DFT results

We ran PBEsol on YLiCs2I6 (Fm-3m, #225) and found that its formation energy is -1.64 eV per atom.

When Ca2CdO3 (C2/m) is calculated with LDA (remark: doubtful: it includes the strain energy of another functional's geometry), the formation energy is -2.63 eV per atom.

We ran PET-OMat-S (machine-learned potential) on Ca4N2Se (Cmcm, #63) and found that its formation energy is -1.16 eV per atom.

We ran r²SCAN+rVV10+SOC on AlAu6La2 (P-3m1, #164) and found that its formation energy is -0.72 eV per atom.

We ran HSE06 on Ga2Li2S3Te (C2, #5) and found that its formation energy is -1.02 eV per atom.

When GaIn2P3 (C2/m, #12) is calculated with PBEsol, the formation energy is -0.03 eV per atom.

When Mn4TaTi (F-43m, #216) is calculated with rev-vdW-DF2 (remark: doubtful: it includes the strain energy of another functional's geometry), the formation energy is -0.26 eV per atom.

When Li4Sc3Si4 (Immm, #71) is calculated with r2SCAN, the formation energy is -0.51 eV per atom.

We ran r2SCAN on ScYCs2O4 (P-3m1, #164) and found that its formation energy is -2.86 eV per atom.

We ran r2SCAN on In8Au2CaSr (Pmm2, #25) and found that its formation energy is -0.38 eV per atom.

When ZnMg5SSe5 (R3, #146) is calculated with r2SCAN, the formation energy is -1.40 eV per atom.

We ran PBEsol on PtWS4 (P-3m1, #164) (remark: doubtful: it includes the strain energy of another functional's geometry) and found that its formation energy is -0.54 eV per atom.

We ran vdW-DF on Ag8Si (I4/mmm, #139) (remark: doubtful: it includes the strain energy of another functional's geometry) and found that its formation energy is 0.16 eV per atom.

When SeO2 (Fm-3m, #225) is calculated with RPA@r²SCAN (remark: doubtful: it includes the strain energy of another functional's geometry), the formation energy is 0.09 eV per atom. When SeO2 (P42/mbc) is measured, the formation enthalpy is -225.4 kJ/mol (298 K).

We ran HSE06 on PdCaS2O (Cmcm, #63) (remark: doubtful: it includes the strain energy of another functional's geometry) and found that its formation energy is -0.94 eV per atom.

We ran LDA on Pd2Li (Fd-3m, #227) and found that its formation energy is -0.19 eV per atom.

When Ga3AlPt4Mg2 (Fmm2, #42) is calculated with PBEsol, the formation energy is -0.72 eV per atom.

When BaWPO6 (P312) is calculated with N12, the formation energy is -2.26 eV per atom.

When CrAs (I4_1md, #109) is calculated with PBEsol, the formation energy is -0.11 eV per atom.

We ran r2SCAN on Ta8N (P4_2/mnm, #136) and found that its formation energy is -0.34 eV per atom.

We ran r2SCAN on Ti5Au (C2/m) and found that its formation energy is -0.14 eV per atom.

We ran r2SCAN on GaMnGe (P4/nmm, #129) (ferromagnetic configuration) and found that its formation energy is -0.12 eV per atom.

We ran r2SCAN on Al2CuCo3 (Cm, #8) (remark: doubtful: it relaxed to a cell whose proportions differ from the given one's by over 8%) and found that its formation energy is -0.18 eV per atom.

We ran LDA on FeV (Imma, #74) (remark: doubtful) and found that its formation energy is -0.17 eV per atom.